| Formula | Space group | Method | Shortest Al–X distance (X any atom) [Å] |
|---|---|---|---|
| BAlN2 | Cm | PBEsol | 1.803 |
| AlPO4 | P21 | PBE | 1.738 |